r2SCAN gives Nb<sub>12</sub>InGa<sub>3</sub> [Pmmm, no. 47] a formation energy of -0.19 eV atom⁻¹.
r²SCAN+rVV10 predicts that C<sub>10</sub>H<sub>20</sub>O<sub>2</sub>Si [P-1, no. 2] has a formation energy of -0.35 eV atom⁻¹.
r²SCAN+U+rVV10 predicts that C6H14Cr3N2O10 [P-1] has a formation energy of -0.69 eV atom⁻¹.
r²SCAN+rVV10 gives Cs2RuCl5F [I4mm] a formation energy of -1.78 eV atom⁻¹.
r²SCAN+rVV10 gives BaTiSe<sub>2</sub>S [P4/mmm, no. 123] a formation energy of -1.76 eV atom⁻¹.
r²SCAN+rVV10 predicts that Cs<sub>8</sub>Bi<sub>2</sub>Te [Immm, no. 71] has a formation energy of -0.73 eV atom⁻¹.
r²SCAN+rVV10 predicts that Rb<sub>2</sub>LuCuCl<sub>6</sub> [Fm-3m, no. 225] has a formation energy of -2.13 eV atom⁻¹.
r2SCAN predicts that Er-124 (Ba2ErCu4O8) has a formation energy of -1.91 eV atom⁻¹.
r2SCAN predicts that L10 TiIr has a formation energy of -0.93 eV atom⁻¹.
r²SCAN+rVV10 predicts that Y<sub>6</sub>MgSe<sub>8</sub> [Fm-3m, no. 225] has a formation energy of -2.04 eV atom⁻¹.
r2SCAN predicts that Ta2Fe7 [Fmmm] has a formation energy of -0.03 eV atom⁻¹.
r2SCAN gives Cs<sub>3</sub>PaU<sub>2</sub>O<sub>9</sub> [P-3m1, no. 164] a formation energy of -3.17 eV atom⁻¹.
r²SCAN+U gives HgCrNpO<sub>6</sub> [C2/c, no. 15] a formation energy of -2.00 eV atom⁻¹.
r2SCAN gives Pd<sub>12</sub>PtSb<sub>3</sub> [P4/mmm, no. 123] a formation energy of -0.30 eV atom⁻¹.
r²SCAN+rVV10 gives Na2Pb3HfSe6 [C2/m] a formation energy of -1.07 eV atom⁻¹.
r2SCAN predicts that SrMnFeC2 [I-4m2] has a formation energy of 0.00 eV atom⁻¹.
r2SCAN predicts that AlNpO<sub>3</sub> [R-3c, no. 167] has a formation energy of -3.44 eV atom⁻¹.
r²SCAN+rVV10 gives Sr<sub>4</sub>P<sub>3</sub> [I-43d, no. 220] a formation energy of -1.24 eV atom⁻¹.
r²SCAN+rVV10 gives FrAm<sub>2</sub>Cl<sub>8</sub> [C2/m, no. 12] a formation energy of -2.20 eV atom⁻¹.
r²SCAN+U predicts that Ra<sub>3</sub>TiNb<sub>2</sub>O<sub>9</sub> [C2/m, no. 12] has a formation energy of -3.18 eV atom⁻¹.
r²SCAN+U predicts that TiV2MoO6 [R3] has a formation energy of -2.56 eV atom⁻¹.
r2SCAN predicts that Ni<sub>2</sub>RhPt [P4/mmm, no. 123] has a formation energy of -0.05 eV atom⁻¹.
r2SCAN predicts that Ti<sub>6</sub>IrSn [Amm2, no. 38] has a formation energy of -0.39 eV atom⁻¹.
r²SCAN+rVV10 gives SnGeOF<sub>2</sub> [C2/m, no. 12] a formation energy of -1.95 eV atom⁻¹.
r²SCAN+rVV10 predicts that CsTl<sub>2</sub>OsCl<sub>8</sub> [P2/m, no. 10] has a formation energy of -1.14 eV atom⁻¹.
r²SCAN+rVV10 gives C4H4CoN2O6V2 [C2/c] a formation energy of -1.08 eV atom⁻¹.
r2SCAN gives TaNi<sub>9</sub>Sb<sub>2</sub> [P4/mmm, no. 123] a formation energy of -0.17 eV atom⁻¹.
r2SCAN predicts that SrAu<sub>6</sub>Zn<sub>3</sub> [P2<sub>1</sub>/c, no. 14] has a formation energy of -0.36 eV atom⁻¹.
r2SCAN gives PtSi<sub>64</sub> [P-43m, no. 215] a formation energy of 0.02 eV atom⁻¹.
r2SCAN predicts that ScZrGe2 [P2/c] has a formation energy of -0.88 eV atom⁻¹.
r2SCAN gives BaInSiH [P3m1] a formation energy of -0.47 eV atom⁻¹.
r²SCAN+rVV10 gives CsPaTe<sub>2</sub>Cl [P2<sub>1</sub>/m, no. 11] a formation energy of -1.55 eV atom⁻¹.